formula & system & method & remark & result \\
\hline
aqueous Si–N cleavage of the Si(OH)3-NHSi(NH2)3 cluster model of SiN_x with water as the reactant and H3PO4 as the promoter & 3 additional explicit water molecules, 1 M etchant, associative mechanism & LC-ωPBE-D3(BJ)/SMD//B3LYP-D4 & this method missed its lab check; the change with temperature is unreliable; ωB97M-V's Si-N barriers are far below those from measured etch rates & log10 k (Eyring, per bond, k in s⁻¹, 80 °C, 1 M etchant) 3.8; log10 k (Eyring, per bond, k in s⁻¹, 160 °C, 1 M etchant) 5.4 \\
aqueous oxidation of the Si-P bond of SiH2(OH)-PH2 (a cluster model of phosphorus-doped silicon) by ClO⁻ & 3 extra explicit H2O, [etchant] = 1 M, multistep oxidation pathway & DLPNO-CCSD(T)/CBS//B3LYP-D4 plus ωB97M-V/SMD solvation & this method missed its lab check; the change with temperature is unreliable; only the oxidant's O transfer was searched, and its Cl transfer may be much faster & log10 k (Eyring, per bond, k in s⁻¹, 80 °C, 1 M etchant) 5.0 \\
oxidation of the Si-H bond of Si(GeH3)3-H (SiGe cluster model) by peracetic acid(aq) with HF(aq) & 3 extra waters included explicitly, relative to the preassociated etchant at 1 M, single-step oxidation path & LC-ωPBE-D3(BJ)/SMD//B3LYP-D4 & this method missed its lab check; the change with temperature is unreliable & log₁₀(k_TST/s⁻¹) per bond (80 °C, [preassociated etchant] = 1 M) -11.7 \\
oxidative attack of aqueous H2O2, accompanied by the F⁻ ion, on the Ge–Si bond of the SiGe model cluster Ge(OH)3-SiH3 & 3 extra waters included explicitly, relative to the preassociated etchant at 1 M, multistep oxidation path & ωB97M-V/C-PCM//B3LYP-D4 & this method missed its lab check; the change with temperature is unreliable; B3LYP-D4 and ωB97M-V disagree, so the saddle may be misplaced; ωB97M-V's barriers for Ge and SiGe are far above those from measured etch rates & log₁₀(k_TST/s⁻¹) per bond (80 °C, [preassociated etchant] = 1 M) -1.1 \\
the aqueous cleavage of the Al-O bond of Al(OH)2(H2O)-OSi(OH)3 (a cluster model of a silicate of Al) by HF with H3O⁺ & 3 further explicit waters, etchant at 1 mol/L, its parts already together, a path on which the metal first binds the new group & LC-ωPBE-D3(BJ)/SMD//B3LYP-D4 & this method missed its lab check; the change with temperature is unreliable; the metal has fewer neighbors than in many solids, so may react far more easily than its film; the metal may hold too few waters; ωB97M-V's barriers on metals are below measured ones; forms with a further bridge, which can be much lower, were left out & log₁₀(k_TST/s⁻¹) per bond (80 °C, [preassociated etchant] = 1 M) 3.0 \\
aqueous-phase scission of the zirconium–oxygen bond in Zr(OH)3-OZr(OH)3 (a molecular model for ZrO2) by H2O2 (whose oxygen–oxygen bond stays intact) & 3 added explicit waters, c(etchant) = 1 mol/L, via initial addition of the new group to the metal & r²SCAN-D4/SMD//B3LYP-D4 & this method missed its lab check; the change with temperature is unreliable; the metal has fewer neighbors than in many solids, so may react far more easily than its film; the metal may hold too few waters; ωB97M-V's barriers on metals are below measured ones; forms with a further bridge, which can be much lower, were left out & log10 k (Eyring, per bond, k in s⁻¹, 80 °C, 1 M etchant) 5.6 \\
the aqueous cleavage of the Si-Si bond of SiF2-Si on an edge of a ten-atom cage cut from silicon and capped with H, as on a (100) face (a cluster model of silicon) by HF with H3O⁺ & 3 further explicit waters, etchant at 1 mol/L, its parts already together, associative path & ωB97M-V/C-PCM//B3LYP-D4 & this method missed its lab check; the change with temperature is unreliable; B3LYP-D4 and ωB97M-V disagree, so the saddle may be misplaced & log₁₀(k_TST/s⁻¹) per bond (80 °C, [preassociated etchant] = 1 M) -7.6 \\
the aqueous oxidation of the Si-B bond of SiH2(OH)-BH3⁻ (a cluster model of boron-doped silicon) by H2O2 with NH3 & 3 further explicit waters, etchant at 1 mol/L, its parts already together, one-step oxidation & DLPNO-CCSD(T)/CBS//B3LYP-D4 plus ωB97M-V/SMD solvation & this method missed its lab check; the change with temperature is unreliable & log₁₀(k_TST/s⁻¹) per bond (80 °C, [preassociated etchant] = 1 M) -3.2 \\
aqueous cleavage of the Si-O bond of SiH2(SiH3)-OH (a cluster model of silicon) by F⁻ & 3 additional explicit water molecules, 1 M etchant, associative mechanism & LC-ωPBE-D3(BJ)/SMD//B3LYP-D4 & this method missed its lab check; rough, as its top isn't a saddle & log10 k (Eyring, per bond, k in s⁻¹, 25 °C, 1 M etchant) -3.6 \\
Si–N bond cleavage by H3PO4 together with H3O⁺ in the silicon nitride cluster model SiH(OH)2-NHSiH3 in aqueous solution & with 3 extra water molecules treated explicitly, 1 mol L⁻¹ preassembled etchant, via an associative pathway & ωB97M-V/C-PCM//B3LYP-D4 & this method missed its lab check; the change with temperature is unreliable; ωB97M-V's Si-N barriers are far below those from measured etch rates & log₁₀(k_TST/s⁻¹) per bond (80 °C, [preassociated etchant] = 1 M) 8.1; log₁₀(k_TST/s⁻¹) per bond (160 °C, [preassociated etchant] = 1 M) 7.2 \\
the aqueous cleavage of the Ti-O bond of Ti(OH)3-OTi(OH)3 (a cluster model of TiO2) by H3PO4 & no further explicit waters, etchant at 1 mol/L, a path on which the metal first binds the new group & LC-ωPBE-D3(BJ)/SMD//B3LYP-D4 & this method missed its lab check; the change with temperature is unreliable; the metal has fewer neighbors than in many solids, so may react far more easily than its film; the metal may hold too few waters; ωB97M-V's barriers on metals are below measured ones; forms with a further bridge, which can be much lower, were left out & log10 k (Eyring, per bond, k in s⁻¹, 80 °C, 1 M etchant) 5.1; log10 k (Eyring, per bond, k in s⁻¹, 160 °C, 1 M etchant) 6.4 \\
the aqueous cleavage of the Si-Si bond of SiF3-Si(SiH3)2GeH3 (a cluster model of SiGe) by HF2⁻ & 3 further explicit waters, etchant at 1 mol/L, associative path & r²SCAN-D4/SMD//B3LYP-D4 & this method missed its lab check; the change with temperature is unreliable & log10 k (Eyring, per bond, k in s⁻¹, 80 °C, 1 M etchant) 8.1 \\
Si–Ge bond oxidation by aqueous H2O2/NH3 in the SiH2(OH)-GeH3 cluster model of SiGe & 3 extra waters included explicitly, relative to the preassociated etchant at 1 M, multistep oxidation path & ωB97M-V/C-PCM//B3LYP-D4 & this method missed its lab check; the change with temperature is unreliable; ωB97M-V's barriers for Ge and SiGe are far above those from measured etch rates & log₁₀(k_TST/s⁻¹) per bond (80 °C, [preassociated etchant] = 1 M) 4.7 \\
the aqueous oxidation of the Ge-Ge bond of Ge(GeH3)2(OH)-GeH3 (a cluster model of germanium) by peracetic acid & 3 further explicit waters, etchant at 1 mol/L, one-step oxidation & PBE0-D3(BJ)/SMD//B3LYP-D4 & this method missed its lab check; the change with temperature is unreliable; ωB97M-V's barriers for Ge and SiGe are far above those from measured etch rates & log10 k (Eyring, per bond, k in s⁻¹, 80 °C, 1 M etchant) -4.6 \\
HO2⁻-mediated Si–H bond oxidation of the Si model cluster SiH(SiH3)2–H in water & 6 extra explicit H2O, [etchant] = 1 M, multistep oxidation pathway & LC-ωPBE-D3(BJ)/SMD//B3LYP-D4 & this method missed its lab check; the change with temperature is unreliable & log10 k (Eyring, per bond, k in s⁻¹, 80 °C, 1 M etchant) -5.1 \\
aqueous-phase scission of the indium–nitrogen bond in In(OH)2(H2O)-NH2 (a molecular model for InN) by HBr & reactants plus 3 explicit H2O, preformed etchant complex conc. 1 M, incoming group attaches to the metal first & ωB97M-V/C-PCM//B3LYP-D4 & this method missed its lab check; the change with temperature is unreliable; the metal has fewer neighbors than in many solids, so may react far more easily than its film; the metal may hold too few waters; ωB97M-V's barriers on metals are below measured ones & log₁₀(k_TST/s⁻¹) per bond (80 °C, [preassociated etchant] = 1 M) 5.4 \\
the aqueous oxidation of the Si-Si bond of Si(SiH3)3-SiH3 (a cluster model of silicon) by H2O2 with F⁻ & 3 further explicit waters, etchant at 1 mol/L, its parts already together, multistep oxidation & r²SCAN-D4/SMD//B3LYP-D4 & this method missed its lab check; the change with temperature is unreliable & log₁₀(k_TST/s⁻¹) per bond (80 °C, [preassociated etchant] = 1 M) 1.5 \\
hydrolysis of the Si–Ge bond in the SiGe cluster model Si(GeH3)(OH)2-GeH3 by H2O in aqueous solution & associative pathway in pure water, 4 extra explicit H2O & r²SCAN-D4/SMD//B3LYP-D4 & this method missed its lab check; the change with temperature is unreliable; ωB97M-V's barriers for Ge and SiGe are far above those from measured etch rates & log10 of the Eyring rate constant per bond (s⁻¹) in pure water at 80 °C 2.8; log10 of the Eyring rate constant per bond (s⁻¹) in pure water at 160 °C 2.9 \\
aqueous cleavage of the Si-H bond of Si(CH3)3-H (a cluster model of hydrogen-rich SiC or SiCO) by water & microsolvated by 3 additional waters, in pure water, direct adduct-free channel & ωB97M-V/C-PCM//B3LYP-D4 & this method missed its lab check; the change with temperature is unreliable & log10 of the Eyring rate constant per bond (s⁻¹) in pure water at 80 °C -15.0; log10 of the Eyring rate constant per bond (s⁻¹) in pure water at 160 °C -10.9 \\
aqueous cleavage of the Si-P bond of SiH2(OH)-PH2 (a cluster model of phosphorus-doped silicon) by OH⁻ with N(CH3)4⁺ & with 3 extra water molecules treated explicitly, 1 mol L⁻¹ preassembled etchant, via an associative pathway & LC-ωPBE-D3(BJ)/SMD//B3LYP-D4 & this method missed its lab check; the change with temperature is unreliable & log₁₀(k_TST/s⁻¹) per bond (80 °C, [preassociated etchant] = 1 M) 4.4 \\
aqueous reaction in which the HO2⁻ anion oxidizes the silicon–germanium bond of the SiGe model cluster Si(GeH3)(OH)2-GeH3 & 6 extra explicit H2O, [etchant] = 1 M, multistep oxidation pathway & ωB97M-V/C-PCM//B3LYP-D4 & this method missed its lab check; the change with temperature is unreliable; ωB97M-V's barriers for Ge and SiGe are far above those from measured etch rates & log10 k (Eyring, per bond, k in s⁻¹, 80 °C, 1 M etchant) 8.4 \\
H2O2-driven scission of the Hf–O bond of Hf(OH)3–OY(OH)2(H2O), a cluster model of doped or mixed HfO2, in aqueous solution without O–O scission & 3 added explicit waters, c(etchant) = 1 mol/L, via initial addition of the new group to the metal & PBE0-D3(BJ)/SMD//B3LYP-D4 & this method missed its lab check; the change with temperature is unreliable; the metal has fewer neighbors than in many solids, so may react far more easily than its film; the metal may hold too few waters; ωB97M-V's barriers on metals are below measured ones; forms with a further bridge, which can be much lower, were left out & log10 k (Eyring, per bond, k in s⁻¹, 80 °C, 1 M etchant) 3.8 \\
reaction Si(OH)3-OH + H2O (Si–O cleavage, aq) & associative pathway in pure water, 6 extra explicit H2O & ωB97M-V/C-PCM//B3LYP-D4 & this method missed its lab check; the change with temperature is unreliable & log10 of the Eyring rate constant per bond (s⁻¹) in pure water at 80 °C -1.7; log10 of the Eyring rate constant per bond (s⁻¹) in pure water at 160 °C -1.0 \\
aqueous-phase Ge–Ge cleavage reaction of GeH2(GeH3)-GeH3 (a cluster model for Ge) with F⁻ & 2 extra explicit H2O, [etchant] = 1 M, direct route, no adduct & r²SCAN-D4/SMD//B3LYP-D4 & this method missed its lab check; the change with temperature is unreliable; ωB97M-V's barriers for Ge and SiGe are far above those from measured etch rates & log10 k (Eyring, per bond, k in s⁻¹, 80 °C, 1 M etchant) -7.7 \\